DFT results

Calculations on a surface Ni atom (bonded to 6 Al and 3 Ni, and to N of the adsorbate; 0.1 Å below the adsorbate-free surface's top heavy atom) beside intact adsorbed N2O on bare NiAl(110) (coverage 1.08 per nm²) with r²SCAN ΔSCF on r²SCAN+rVV10 geometries (remark: its lab check passed, but had no case like this; at best metastable, as a reacted form is lower) yield a Ni 2p3/2 core-electron binding energy (CEBE) from EF on a scale anchored to one measured line of 852.62 eV, a Ni 2p3/2 CLS relative to the substrate component of -0.25 eV, an initial-state component of the Ni 2p3/2 binding energy shift with respect to the substrate line of -0.16 eV and a final-state term of ΔEB(Ni 2p3/2) relative to the substrate peak of -0.09 eV.
Calculations on a surface Ni atom (bonded to 4 Si, and to 2 Si of the adsorbate; 0.2 Å above the adsorbate-free surface's top heavy atom) beside reacted Si2H6 (split into H4Si2 (on Ni) and 2 × H (on Si)) on clean (010)-oriented NiSi surface (Pnma convention, b shorter than a and c) (at a coverage of 0.89/nm²) with r²SCAN ΔSCF on r²SCAN+rVV10 geometries (remark: its lab check passed, but had no case like this; the thin slab distorts; the surface is metastable, as it has a lower form; its calibration, in a metal, may not carry over; other products may be lower) yield a Ni 2p3/2 core-electron binding energy (CEBE) from EF on a scale anchored to one measured line of 853.64 eV.